First-principles data

formula & space group & system & method & remark & Zr 3d core-level binding energy shift from the defect-free crystal [eV] \\
\hline
monoclinic ZrO$_{2}$ & P2$_{1}$/c & N interstitial (N$_{i}$), charge -1, on the O site with 3 Zr at 2.05 to 2.16 Å, atom: Zr with 1 N at 2.11 Å and 7 O at 2.12 to 2.32 Å, 2.1 Å from the defect & HSE06 ΔSCF on r2SCAN geometries & such values missed their lab check, which had only other elements & -0.58 \\